Crystal & Space group & Case & Method & Remark & Result \\
\hline
CsAsSe$_{2}$ & Pbca, no. 61 & F incorporated on the Se sublattice (FSe), crystallographic site 8c, frac. coords. [0.14, 0.03, 0.42] & r2SCAN+rVV10 with HSE06 band edges & - & no. of unpaired electrons for defect charge +1 0.00; no. of unpaired electrons for defect charge 0 1; no. of unpaired electrons for defect charge -1 0.00 \\
GaIrEr(001) surface & Pnma, no. 62 & Er-terminated, with Ir beneath & r²SCAN & - & outward relaxation of surface Er atoms relative to the slab center -0.12 Å \\
4H-SiC & - & interstitial Pd ($\mathrm{Pd_{i}}$) diffusion, neutral charge state & CCSD(T) embedded in RPA+ & this method missed its lab check & migration barrier in the (0 0 1) plane 0.89 eV \\
HfZrO4 & Cmmm & Si on Zr's site & DD-RSH-CAM & - & (4+/+) thermodynamic transition level above the valence band edge 1.59 eV; (4+/+) thermodynamic transition level below the conduction band edge 4.86 eV; (+/0) thermodynamic transition level above the valence band edge 1.88 eV; (+/0) thermodynamic transition level below the conduction band edge 4.57 eV \\
IrCo$_{3}$Zr$_{2}$(10$\bar{1}$1) surface & R$\bar{3}$m, no. 166 & terminated by half a plane of Zr, with Co beneath & r²SCAN & - & work function Φ 4.0 eV \\
BaVO$_{5}$SeF(100) surface & Pbca, no. 61 & terminated by O (out of BaO), with Se, O, 2 O, Ba (out of BaO), F, V, O, O, V, F and BaO beneath, from the bulk band edges & HSE & - & VBM depth below vacuum 7.9 eV \\
TmMoO4F & C2/m & N on O's site, site 8j at 0.21 0.31 0.16, in the growth that favours it most & r2SCAN with HSE06 band edges & - & formation energy for E$_{F}$ in the middle of the band gap 3.51 eV \\
AlMgLa$_{3}$S$_{7}$ & P6$_{3}$, no. 173 & Sc incorporated on the Mg sublattice (ScMg) & r2SCAN with HSE06 band edges & - & no. of unpaired electrons for defect charge +1 0.00; no. of unpaired electrons for defect charge 0 1; no. of unpaired electrons for defect charge -1 2 \\